Calculated properties

Q: What does r2SCAN ΔSCF on r2SCAN+rVV10 geometries give for an O atom (bonded to H and C; donating an H bond to F) of intact adsorbed HCOOH on fluorinated wurtzite-phase ZnO(10-10) carrying 11.9 F/nm² (coverage 0.75 per nm²) (remark: not checked against measurements; the surface is metastable, as it has a lower form; at best metastable, as a reacted form is lower)?
A: The O 1s BE shift (ref. O bound to H and C in HCOOH gas) is -0.29 eV, the initial-state contribution to the O 1s core-level shift relative to O bonded to H and C in gaseous HCOOH is 1.21 eV and the ΔE_final O 1s vs. O bonded to H and C in HCOOH vapour is -1.50 eV.

Q: What does PBEsol ΔSCF on HSE06 geometries give for an O atom (bonded to 1 H at 0.97 Å and 3 Hf at 2.15 to 2.35 Å; bonded to the added H; 4.4 Å into the amorphous Hf0.5Zr0.5O2 from the interface) at interstitial H (charge +1; 4.6 Å into the amorphous Hf0.5Zr0.5O2 from the interface) in a stack of amorphous SiO2 with an amorphous Hf0.5Zr0.5O2 overlayer (remark: atoms' shifts narrowly missed their lab check; one small model of the interface)?
A: The E_B(O 1s, with defect) − E_B(O 1s, same atom without defect) is 2.34 eV, the O 1s chemical shift due to initial-state effects, relative to the same atom in the defect-free system is 1.63 eV and the contribution of final-state screening to the oxygen 1s XPS shift compared with the same atom without the defect is 0.71 eV.

Task: estimate the HSE06 ΔSCF result for an O atom (bonded to 2 Si at 1.63 Å with an angle of 131°; 2.2 Å from the defect's centre; 0.8 Å into the 4H-SiC from the interface) at a Si vacancy (charge -1; spin moment 1 μB; 2.2 Å into the 4H-SiC from the interface) in a stack of SiO2 layer on the 4H-SiC(11-20) surface (remark: atoms' shifts narrowly missed their lab check; one small model of the interface; the mean of any spin-split line; includes a wider rearrangement of the stack; atoms move off their sites; includes this model's interface dipole).
Answer: ΔE_B(O 1s) referenced to the average line position inside the a-SiO2 layer without the defect -1.40 eV

Q: What does HSE06 ΔSCF give for an O atom (bonded to 3 Si at 1.77 to 1.78 Å; 2.0 Å from the defect's centre; 5.9 Å into the amorphous SiO2 from the interface) at an O vacancy (charge +2; 5.7 Å into the amorphous SiO2 from the interface) in a stack of atomistic model 2 of the all-amorphous SiO2-on-InGaZnO4 stack (remark: atoms' shifts narrowly missed their lab check; one small model of the interface; atoms move off their sites; includes this model's interface dipole)?
A: The ΔE_B(O 1s) referenced to the average line position inside the a-InGaZnO4 layer without the defect is 5.05 eV.

Q: What does HSE06 ΔSCF on r2SCAN geometries give for an O atom (neighbours Ga at 1.88 Å (which has 5 O), In at 2.11 Å (6 O), In at 2.11 Å (6 O); 3.14 Å from the defect) at interstitial H (charge -1; as H on metal; nearest metals In at 1.8 Å, Ga at 2.5 Å, Ga at 2.8 Å, Ga at 2.9 Å and Ga at 3.0 Å) in amorphous indium-gallium oxide (2:1 In:Ga) (remark: not checked against measurements; a learned potential made the glass; usually not the lowest form at this charge; includes a lasting rearrangement of the glass; without the cell's charged background, about 0.2 eV higher per unit of positive charge)?
A: The O 1s chemical shift in binding energy, referenced to the average of all O sites in the defect-free film is -0.45 eV.

Task: estimate the r2SCAN ΔSCF result for an O atom (neighbours Ga at 1.83 Å (which has 4 O), Zn at 2.03 Å (4 O), Zn at 2.03 Å (4 O), Zn at 2.11 Å (5 O)) in amorphous Ga-Zn oxide (Ga:Zn = 1:2) (defect-free, quenched sample 3) (remark: not checked against measurements; a learned potential made the glass).
Answer: O 1s chemical shift in binding energy, referenced to the average of all O sites in the defect-free film 0.23 eV

Q: What does LAK ΔSCF on r2SCAN geometries give for an O atom (neighbours Zn at 1.94 Å (which has 4 O), Zn at 2.08 Å (4 O), Zn at 2.09 Å (4 O), In at 2.18 Å (5 O); 2.6 Å from the defect) at interstitial H (charge -1; as H on metal; nearest metals Zn at 1.7 Å, Zn at 1.8 Å, Zn at 2.8 Å, Zn at 3.1 Å and In at 3.5 Å) in amorphous indium-zinc oxide (1:1 In:Zn) (remark: not checked against measurements; a learned potential made the glass; usually not the lowest form at this charge; without the cell's charged background, about 0.2 eV higher per unit of positive charge)?
A: The O 1s chemical shift in binding energy, referenced to the average of all O sites in the defect-free film is -0.60 eV.

Q: What does PBEsol ΔSCF on r2SCAN geometries give for a complex of a Hf-on-La substitution and a Ge-on-La substitution in A-type La2O3 (charge +2, atom: O with 1 Ge at 1.81 Å, 1 Hf at 2.17 Å and 2 La at 2.56 to 2.57 Å, 1.8 Å from the defect) (remark: such values missed their lab check)?
A: The O 1s core-level shift relative to the same site in the perfect crystal is 1.41 eV and the O 1s XPS chemical shift vs. the mean of all oxygen sites in the defect-free crystal is 1.54 eV.

Q: What does HSE06 ΔSCF give for an O atom (bonded to 1 Si at 1.64 Å and 1 Al at 1.91 Å with an angle of 123°; bonded to the added Si; 0.4 Å into the amorphous Al2O3 from the interface) at a Ga dangling bond (backed by two As and one O) with Si in place of the Ga (charge +1; spin moment 1 μB; 0.5 Å into the In0.5Ga0.5As from the interface) in a stack of Al2O3 on In0.5Ga0.5As(001) (cation-term.) (remark: atoms' shifts narrowly missed their lab check; one small model of the interface; the alloy is an ordered stand-in; the mean of any spin-split line; the defect has rebonded away from its first site)?
A: The E_B(O 1s, with defect) − E_B(O 1s, same atom without defect) is 1.00 eV.

Q: What does PBEsol ΔSCF on r2SCAN geometries give for a complex of a La-on-Hf substitution and a F-on-O substitution in zircon-type HfSiO4 (charge 0, atom: O with 1 Si at 1.60 Å, 1 Hf at 2.15 Å and 1 La at 2.30 Å, 2.3 Å from the defect) (remark: such values missed their lab check)?
A: The O 1s XPS chemical shift relative to the defect-free host is -0.41 eV.

Q: What does LAK ΔSCF on r2SCAN geometries give for an O atom (neighbours Ga at 1.87 Å (which has 5 O), Zn at 1.88 Å (4 O), Zn at 1.90 Å (5 O); 3.7 Å from the defect) at an O vacancy holding one H (charge +1; as H on metal; the missing O was bonded to 1 In and 3 Zn; nearest metals Zn at 1.9 Å, Zn at 2.3 Å, Zn at 2.5 Å, In at 2.8 Å and Zn at 3.8 Å) in amorphous In-Ga-Zn-O (In:Ga:Zn = 2:1:2) (remark: not checked against measurements; a learned potential made the glass; without the cell's charged background, about 0.2 eV higher per unit of positive charge)?
A: The O 1s chemical shift in binding energy, referenced to the average of all O sites in the defect-free film is -0.46 eV.

Q: What does LAK ΔSCF on r2SCAN geometries give for an O atom (neighbours Zn at 1.95 Å (which has 4 O), Ga at 1.95 Å (4 O), Zn at 1.97 Å (4 O), Ga at 2.03 Å (4 O); 2.38 Å from the defect) at an O vacancy holding one H (charge -1; as H on metal; the missing O was bonded to 2 Ga and 1 Zn; nearest metals Ga at 1.4 Å, Zn at 1.9 Å, Ga at 2.3 Å, Ga at 3.0 Å and Zn at 3.4 Å) in amorphous form of InGaZnO4 (remark: not checked against measurements; a learned potential made the glass; it may ionize in a larger cell; metals trap two of the electrons, and in HSE06 such forms are almost never as stable as charge +1; without the cell's charged background, about 0.2 eV higher per unit of positive charge)?
A: The O 1s chemical shift in binding energy, referenced to the average of all O sites in the defect-free film is 0.11 eV.

Q: What does HSE06 ΔSCF on r2SCAN+rVV10 geometries give for an O atom (in C5H2F6O2; bonded to C, and to Si of the surface; accepting an H bond from O) of reacted hexafluoroacetylacetone (enol) (inserted into a surface Ge-Si bond) on dimer-reconstructed Si0.5Ge0.5(100) bearing OH on Si and H on Ge in all dimers, in an alternating left-right pattern along the row (coverage 0.82 per nm²) (remark: not checked against measurements; one random arrangement of the alloy; other products may be lower)?
A: The O 1s binding energy shift with respect to O bonded to C in Hhfac vapor is -2.27 eV.

Q: What does r2SCAN ΔSCF on HSE06 geometries give for an O atom (bonded to 3 Hf at 1.96 to 2.07 Å; 1.5 Å from the defect's centre; 2.2 Å into the amorphous HfO2 from the SiO2/HfO2 interface nearest the channel's upper face) at an O vacancy (charge +2; 1.6 Å into the amorphous HfO2 from the SiO2/HfO2 interface nearest the channel's upper face) in a stack of HfO2/SiO2/(001) Si heterostructure (remark: atoms' shifts narrowly missed their lab check; one small model of the interface; includes a wider rearrangement of the stack; atoms move off their sites; the defect has rebonded away from its first site; a final state kept from drawing electrons into an empty level; without the defect, a final state kept from drawing electrons into an empty level; not converged with the cell's size)?
A: The E_B(O 1s, with defect) − E_B(O 1s, same atom without defect) is 0.37 eV.

Task: estimate the HSE06 ΔSCF on r2SCAN geometries result for an O atom (neighbours Ga at 1.81 Å (which has 4 O), Ga at 1.91 Å (5 O), Zn at 1.93 Å (4 O); 3.1 Å from the defect) at interstitial H (charge -1; as H on metal; nearest metals Ga at 1.6 Å, Zn at 1.8 Å, Zn at 3.0 Å, Ga at 3.4 Å and Ga at 3.4 Å) in amorphous gallium-zinc oxide (2:1 Ga:Zn) (remark: not checked against measurements; a learned potential made the glass; usually not the lowest form at this charge; without the cell's charged background, about 0.2 eV higher per unit of positive charge).
Answer: O 1s chemical shift in binding energy, referenced to the average of all O sites in the defect-free film -0.40 eV

Task: estimate the HSE06 ΔSCF on r2SCAN+rVV10 geometries result for an O atom (bonded to C and Hf; accepting an H bond from O; one of 2 alike) of intact adsorbed Hf(OMe)4 on surface-hydroxylated m-ZrO2(-111) (4.5 OH_br/nm²) (coverage 0.75 per nm²) (remark: not checked against measurements; a bond of the surface opens).
Answer: ΔBE(O 1s) vs. O bonded to C and Hf in Hf(OMe)4(g) -1.23 eV

Task: estimate the HSE06 ΔSCF on r2SCAN geometries result for an O atom (neighbours Ga at 1.84 Å (which has 4 O), Zn at 1.84 Å (3 O), Ga at 1.87 Å (4 O); 3.2 Å from the defect) at an O vacancy (charge +2; the missing O was bonded to 2 Ga and 1 Zn; nearest metals Ga at 1.8 Å, Zn at 1.9 Å, Ga at 2.7 Å, In at 3.1 Å and Zn at 3.1 Å) in amorphous In-Ga-Zn-O (In:Ga:Zn = 1:3:6) (remark: not checked against measurements; a learned potential made the glass; without the cell's charged background, about 0.2 eV higher per unit of positive charge).
Answer: O 1s chemical shift in binding energy, referenced to the average of all O sites in the defect-free film 0.79 eV

Task: estimate the HSE06 ΔSCF result for an O atom (bonded to 1 Si at 1.70 Å, 1 Ga at 1.99 Å and 1 In at 2.14 Å; bonded to the added Si; 3.3 Å into the amorphous InGaZn4O7 from the interface) at Si on Zn's site with added H (charge +3; 3.7 Å into the amorphous InGaZn4O7 from the interface) in a stack of amorphous InGaZn4O7 with an amorphous HfO2 overlayer (remark: atoms' shifts narrowly missed their lab check; one small model of the interface; includes a wider rearrangement of the stack).
Answer: E_B(O 1s, with defect) − E_B(O 1s, same atom without defect) 2.17 eV

Q: What does RPBE ΔSCF on r2SCAN+rVV10 geometries give for an O atom (bonded to O) of intact adsorbed O2 on bare W(110) (coverage 0.88 per nm²) (remark: not checked against measurements; at best metastable, as a reacted form is lower)?
A: The XPS chemical shift of O 1s vs. O bonded to 2 H in H2O(g) (adsorbate-free surface work function added) is -4.89 eV.

Q: What does HSE06 ΔSCF on r2SCAN geometries give for the O atom (of those within 4 Å) whose 1s level changes most at an O vacancy holding one H (charge -1; with two electrons trapped on metals) in amorphous indium-zinc oxide (2:1 In:Zn) (remark: not checked against measurements; a learned potential made the glass; without the cell's charged background, about 0.2 eV higher per unit of positive charge; most sites may ionize in a larger cell; some sites aren't minima in HSE06; some sites include a lasting rearrangement of the glass; most sites are probably less stable than at charge +1)?
A: The mean O 1s binding energy of the 5 sites bound to 4 In minus that of all O atoms in the defect-free film is 0.00 eV.

Task: estimate the HSE06 ΔSCF result for an O atom (bonded to 1 N at 1.48 Å and 2 Hf at 2.35 to 2.40 Å; 1.5 Å from the defect's centre; 0.4 Å into the amorphous HfO2 from the interface at the N face (000-1) of GaN) at an N dangling bond (backed by three Ga) (charge +1; 0.9 Å into the GaN from the interface at the N face (000-1) of GaN) in a stack of HfO2 on GaN(0001) (remark: atoms' shifts narrowly missed their lab check; one small model of the interface; the defect has rebonded away from its first site).
Answer: ΔE_B(O 1s) referenced to the average line position inside the a-HfO2 layer without the defect 1.31 eV

Task: estimate the HSE06 ΔSCF on r2SCAN+rVV10 geometries result for an O atom (in O4Ru; bonded to Ru, and to Ge of the surface; one of 2 alike) of reacted RuO4 (inserted into a surface bond) on germanium (100) surface in the 2×1 reconstruction with one chlorine atom bonded to each dimer atom (coverage 0.78 per nm²) (remark: not checked against measurements; other products may be lower; less sure, as electrons probably drifted into a level that the hole pulls down).
Answer: ΔBE(O 1s) vs. O bonded to Ru in RuO4(g) -3.43 eV

Q: What does PBEsol ΔSCF on HSE06 geometries give for an O atom (bonded to 3 Al at 1.79 to 1.99 Å; 2.6 Å from the defect's centre; 1.6 Å into the amorphous Al2O3 from the interface at the N face (000-1) of GaN) at interstitial H (charge -1; 3.2 Å into the amorphous Al2O3 from the interface at the N face (000-1) of GaN) in a stack of Al2O3/GaN(0001) stack (remark: atoms' shifts narrowly missed their lab check; one small model of the interface; the glass has partly ordered; includes a wider rearrangement of the stack)?
A: The E_B(O 1s, with defect) − E_B(O 1s, same atom without defect) is -0.76 eV, the O 1s chemical shift due to initial-state effects, relative to the same atom in the defect-free system is -0.78 eV and the contribution of final-state screening to the oxygen 1s XPS shift compared with the same atom without the defect is 0.02 eV.

Task: estimate the PBEsol ΔSCF on HSE06 geometries result for an O atom (bonded to 3 Al at 1.77 to 1.94 Å; 5.1 Å from the defect's centre; 2.7 Å into the amorphous Al2O3 from the interface) at an O vacancy (charge 0; 4.3 Å into the amorphous Al2O3 from the interface) in a stack of Al2O3/Si(001) interface (remark: atoms' shifts narrowly missed their lab check; one small model of the interface).
Answer: ΔE_B(O 1s) referenced to the average line position inside the a-Al2O3 layer without the defect -0.38 eV, O 1s binding energy shift due to initial-state effects, relative to the line averaged over the interior of the amorphous Al2O3 before the defect is introduced -0.21 eV and O 1s CLS, screening part (ref. mean line inside defect-free a-Al2O3) -0.17 eV

Task: estimate the HSE06 ΔSCF result for an O atom (bonded to 1 O at 1.42 Å and 2 In at 2.20 to 2.22 Å; 3.6 Å from the defect's centre; 3.1 Å into the amorphous In2O3 from the interface) at an In vacancy with added 3 H (charge +6; 3.0 Å into the amorphous In2O3 from the interface) in a stack of amorphous In2O3 with an amorphous HfO2 overlayer (remark: atoms' shifts narrowly missed their lab check; one small model of the interface; includes a wider rearrangement of the stack; an unsure alignment).
Answer: ΔE_B(O 1s) referenced to the average line position inside the a-In2O3 layer without the defect 2.94 eV

Q: What does HSE06 ΔSCF on r2SCAN geometries give for a complex of a S-on-N substitution and an O-on-N substitution in c-BN (charge 0, atom: O with 3 B at 1.46 to 1.58 Å, part of the defect) (remark: such values missed their lab check)?
A: The O 1s XPS chemical shift vs. O on the N site (q = +1) is -2.48 eV.

Task: estimate the PBEsol ΔSCF on HSE06 geometries result for an O atom (bonded to 2 Si at 1.61 to 1.62 Å with an angle of 138°; 3.8 Å from the defect's centre; 0.3 Å into the Si from the interface) at C on Si's site with added H (charge 0; spin moment 1 μB; 3.7 Å into the Si from the interface) in a stack of SiO2/Si(001) interface (remark: atoms' shifts narrowly missed their lab check; one small model of the interface; the mean of any spin-split line; includes this model's interface dipole).
Answer: ΔE_B(O 1s) referenced to the average line position inside the a-SiO2 layer without the defect -1.02 eV

Q: What does PBEsol ΔSCF on HSE06 geometries give for an O atom (bonded to 1 H at 0.97 Å and 2 Al at 1.83 to 1.91 Å; bonded to the added H; 2.6 Å into the amorphous Al2O3 from the interface) at an O vacancy with added 2 H (charge +2; 1.2 Å into the amorphous Al2O3 from the interface) in a stack of amorphous Al2O3 on amorphous InGaZn4O7 (remark: atoms' shifts narrowly missed their lab check; one small model of the interface; includes a wider rearrangement of the stack)?
A: The ΔE_B(O 1s) referenced to the average line position inside the a-Al2O3 layer without the defect is 1.83 eV, the O 1s binding energy shift due to initial-state effects, relative to the line averaged over the interior of the amorphous Al2O3 before the defect is introduced is 1.50 eV and the O 1s CLS, screening part (ref. mean line inside defect-free a-Al2O3) is 0.33 eV.

Q: What does r2SCAN ΔSCF give for a hydroxyl's O at an O vacancy holding two H (charge +2) in amorphous In-Ga-Zn-O (In:Ga:Zn = 3:1:1) (remark: a learned potential made the glass; without the cell's charged background, about 0.2 eV higher per unit of positive charge; some sites include a lasting rearrangement of the glass)?
A: The mean shift in O 1s core-electron binding energy (ΔCEBE) across 8 sites, measured from the oxygen average in the defect-free film is 1.46 eV, the lowest O 1s core-level shift among 8 sites, relative to the mean O 1s binding energy of the defect-free film is 0.53 eV and the shift in O 1s core-electron binding energy (ΔCEBE) from the O average of the film without defects, maximum of 8 sites is 1.99 eV.

Task: estimate the PBEsol ΔSCF on r2SCAN geometries result for a complex of a Zn-on-In substitution and a W-on-In substitution in c-In2O3 (charge +2, on the In site with 6 O at 2.13 to 2.23 Å, atom: O with 1 W at 1.83 Å and 2 In at 2.37 Å, 1.8 Å from the defect) (remark: such values missed their lab check).
Answer: O 1s XPS chemical shift relative to the defect-free host 1.43 eV

Q: What does PBEsol ΔSCF on r2SCAN+rVV10 geometries give for an O atom (in a molecule with no bond to the surface; bonded to H and C; accepting an H bond from N, donating an H bond to N) of intact adsorbed BuOH on β-Si3N4(0001) slab terminated by 6.0 NH2 and 6.0 NH per square nanometer of surface (coverage 0.67 per nm²) (remark: not checked against measurements)?
A: The core-level O 1s binding-energy shift (relative to O bonded to H and C in gaseous BuOH) is -2.56 eV.

Task: estimate the PBEsol ΔSCF on r2SCAN geometries result for an O atom (bonded to 2 Si at 1.64 to 1.75 Å and 1 Ti at 2.18 Å; 3.3 Å from the defect's centre; 2.1 Å into the amorphous SiO2 from the electrode's outer plane) at F on O's site (2.0 Å into the amorphous SiO2 from the electrode's outer plane) in a stack of amorphous SiO2 layer between (001)-oriented TiN electrodes with an additional 1.7 oxygen atoms per square nanometre (remark: atoms' shifts narrowly missed their lab check; one small model of the interface; the shift's zero is unsure by a few tenths of an eV).
Answer: ΔBE(O 1s) vs. the defect-free a-SiO2 average at 3–5.5 Å from the metal 0.01 eV, O 1s core-level shift in the initial-state approximation, referenced to the average over sites 3–5.5 Å from the metal in defect-free a-SiO2 0.80 eV and final-state contribution to the O 1s core-level shift relative to the average line 3 to 5.5 Å from the metal in defect-free amorphous SiO2 -0.79 eV